DFT results

## elementary step SiClF3* → SiClF2* + F* at the Si/Ti-terminated (0001) surface of Ti5Si3
harmonic transition-state theory on optB88-vdW//rev-vdW-DF2 results
remark: the same calculation in rev-vdW-DF2 missed its lab check on barriers; the program warned about an electronic state; the barrier may be too low, as DFT didn't follow the whole path
log10 of the forward rate constant in s⁻¹ (200 °C): 11.8
log10 of the forward rate constant in s⁻¹ (300 °C): 12.0
log10 of the forward rate constant in s⁻¹ (400 °C): 12.2
log10 of the backward rate constant in s⁻¹ (300 °C, per site at unit coverages): -0.8
log10 of the reaction probability per collision from the gas (300 °C): 0.0

## Ge (#227), interstitial Ge at the perfect screw dislocation, Burgers vector 1/2⟨110⟩, line along ⟨110⟩, core structure: glide set, reconstructed with a double period, one defect per 16.1 Å of line
HSE06 on r2SCAN geometries results
remark: the same calculation in r2SCAN missed its lab check in Si; an electronic state is unsure; the clean core has a lower form
binding energy to the dislocation (positive if they attract, Fermi level 0.17 eV above the valence band): 2.16 eV
binding energy to the dislocation (positive if they attract, Fermi level 0.42 eV above the valence band): 2.49 eV

## Mg3CdTe4 (P-43m), Bi on Cd's site, an ordered alloy, in the growth that favours it most, with chemical potentials relative to the elements of 0 eV for Bi and -0.59 eV for Cd
r2SCAN+rVV10 with HSE06 band edges results
remark: not checked against measurements
formation energy with Fermi level at valence band top (charge +2): -0.27 eV
formation energy with Fermi level at valence band top (charge +1): -0.35 eV
formation energy with Fermi level at valence band top (charge 0): 1.50 eV
formation energy with Fermi level at valence band top (charge -1): 3.82 eV
formation energy with Fermi level at valence band top (charge -2): 6.92 eV
formation energy with Fermi level at valence band top (charge -3): 10.22 eV

## cyclo[C(CH3)(SiH3)CHCHCHCH]* → (MeCp)* + SiH3* on the Si-terminated HfSi(210) surface (axes b < c < a)
RPBE//rev-vdW-DF2 results
activation barrier from the adsorbed reactant: 0.36 eV
energy of the transition state relative to the gas-phase reactant: -0.20 eV

## non-polar orthorhombic (Pbcn) HfO2 with Sr on 6.25% of the cation sites and Mo on 6.25% of the cation sites, stress-free, one quasi-random Hf28Sr2Mo2O64 cell
r²SCAN results
remark: not checked against measurements
energy relative to the polar Pca21 phase: -2.3 meV per formula unit

## 4H-SiC (P63mc), K on C's site, 4H polytype, hexagonal (h) C site, charge +1, 2 unpaired electrons, no free-carrier scattering, 1e20 defects/cm³
r2SCAN + T-matrix and Boltzmann transport results
remark: this method missed its lab check on dopants that give free carriers; the defect's scattering is probably a little low; leaves out scattering by the defect's spin or reorientation
mean phonon-defect scattering rate from the force-constant change alone (2 THz): 0.42 ns⁻¹
mean phonon-defect scattering rate from the force-constant change alone (3 THz): 2.8 ns⁻¹
mean phonon-defect scattering rate from the force-constant change alone (4 THz): 14 ns⁻¹
mean phonon-defect scattering rate from the force-constant change alone (6 THz): 330 ns⁻¹
mean phonon-defect scattering rate from the force-constant change alone (8 THz): 120 ns⁻¹
mean phonon-defect scattering rate from the force-constant change alone (12 THz): 150 ns⁻¹

## β-phase Si3N4 (0001) surface with areal densities of 6.0 NH2/nm² and 6.0 NH/nm², band of the symmetric N-H stretch of NH2 bonded to Hf (3 modes per cell) at the reacting site after the step N-HfCl(NH2)2* + NH3 → N-Hf(NH2)3* + HCl (earlier: HfCl4 binds at N-H and loses Cl as HCl, then NH3 replaces the grafted group's Cl with NH2, releasing HCl (twice)), 1.5 nm² supercell
rev-vdW-DF2 results
remark: such values missed their lab check in r2SCAN+rVV10; the product may have lower forms
harmonic wavenumber (intensity-weighted mean): 3372 cm-1

## indium gallium oxide (amorphous, 1 In per 2 Ga), Ga atom (bonded to 5 O; to 4 O without the defect; 2.56 Å from the defect) at interstitial H (charge -1; as a hydroxyl; nearest metals Ga at 2.5 Å, Ga at 2.6 Å, In at 2.6 Å, Ga at 2.8 Å and In at 2.8 Å)
HSE06 on r2SCAN geometries results
remark: such values missed their lab check; a learned potential made the glass; metals trap two of the electrons, and in HSE06 such forms are almost never as stable as charge +1; includes a lasting rearrangement of the glass
quadrupole coupling C_Q of ⁷¹Ga: -25.2 MHz

## aqueous-phase reaction of F⁻/NH4⁺ with the low-k OSG model cluster Si(CH3)(OH)2–OSi(OH)3 that breaks the Si–O bond, 1 M pre-complexed etchant, +3 explicit H2O, associative route
r2SCAN-D4/SMD//B3LYP-D4 results
remark: this method missed its lab check
Gibbs energy of the reactant complex relative to the separated reactants (25 °C): -6.4 kJ/mol
Gibbs energy of the first transition state relative to the separated reactants (Si-F forms, 25 °C): 44.5 kJ/mol
Gibbs energy of the intermediate relative to the separated reactants (adduct, 25 °C): 34.7 kJ/mol
Gibbs energy of the second transition state relative to the separated reactants (Si-O breaks, 25 °C): 51.0 kJ/mol
Gibbs energy of the product complex relative to the separated reactants (25 °C): 17.1 kJ/mol

## 3R-MoS2, Mo-site Er (Er_Mo)
DD-RSH-CAM results
remark: a charge may not be stable; this method missed its lab check; 4f levels left out
transition level above valence band (-2/-3): 1.16 eV
transition level below conduction band (-2/-3): 0.16 eV

## gaseous ReF5I
ωB97M-V//ωB97X-D3(BJ) results
ground-state spin multiplicity: 2

## GaP, interstitial Mn atom (Mn_i)
DD-RSH-CAM results
remark: a lower state may be missing; this method missed its lab check on levels
emission width at 300 K (hole capture at charge +1): 0.24 eV

## cubic Y2O3 (Ia-3), He migration by the interstitial mechanism, path: the lowest for long-range travel, charge 0
r²SCAN results
remark: not checked against measurements
lowest principal value of the saddle's elastic dipole less the ground state's orientation average (positive if it expands the crystal): -0.1 eV
middle principal value of the saddle's elastic dipole less the ground state's orientation average (positive if it expands the crystal): 1.9 eV
highest principal value of the saddle's elastic dipole less the ground state's orientation average (positive if it expands the crystal): 4.2 eV

## LaAlO3 (amorphous), reaction Al-O + CH3OH → Al-OCH3 + H-O of one molecule with one Al-O bond, at one 1.72 Å bond picked for a low transition state, with the attacked Al bonded to 4 O, and the leaving O to 1 Al and 2 La at angles of 103° and 143° to the bond, at the transition state
r2SCAN+rVV10 results
remark: a learned potential made the glass; other bonds change too; the attacked bond doesn't fully break; a higher saddle may lie on the way
Bader charge of the attacked Al: 2.48 e
Bader charge of the leaving O: -1.45 e
Bader charge of the molecule's O: -1.28 e
Bader charge of the transferred H: 0.66 e

## (-111) face of monoclinic-phase HfO2 hydroxylated to 2.3 terminal and 2.3 bridging OH nm⁻² with 2.3 coadsorbed H2O nm⁻², surface O atom (bonded to Hf, and to Si of the adsorbate; accepting an H bond from O; 0.3 Å below the adsorbate-free surface's top heavy atom) beside the adsorbed product of the step O-H* + SiH2(NEt2)2 → O-SiH2(NEt2)* + HNEt2, θ = 0.76 nm⁻²
r2SCAN+rVV10 results
remark: the product may have lower forms
bond length O-Hf: 2.10 Å
bond length O-Si (to the adsorbate): 1.61 Å
hydrogen-bond length from H to its acceptor (accepted from O): 1.61 Å

## near-interface V_S, amorphous HfO2 on 1L MoS2, 1.5 Å into the monolayer MoS2 from interface 2, total charge 0, reaction: the S vacancy + H2 → 2 H on its cations
HISS + transition-state theory with a kT/h prefactor results
remark: one path at one site in one model; a lower spin state wasn't relaxed; not checked against measurements
log10 of the zero-point-corrected forward rate per second (at 125 °C): 7.6
log10 of the zero-point-corrected forward rate per second (at 400 °C): 10.0
log10 of the zero-point-corrected reverse rate per second (at 125 °C): 1.5
log10 of the zero-point-corrected reverse rate per second (at 400 °C): 6.4